Calculations on the (10-11) facet of intermetallic MnSn (P6/mmm) (4.2 Å thick layer) with PBEsol+SOC yield a magnetic moment per atom of 1.78 μ_B/atom.
With HSE, we obtain for the (010) surface of CeY3S6 (P21/m) (3.9 Å film) a magnetic moment per atom of 0.10 μ_B/atom.